SrAgGe<sub>3</sub> in I4mm by SOGGA => volume 21 Å³ per atom
Mn<sub>6</sub>N in P-31m by LDA => volume 10 Å³ per atom